Computed values

HSE06+D3(BJ) predicts that a two-dimensional (2D) nanosheet of Sn$_{3}$Hf$_{2}$S$_{9}$Se (space group Cm, monoclinic) (number of layers: 2) has a computed band gap of 1.78 eV.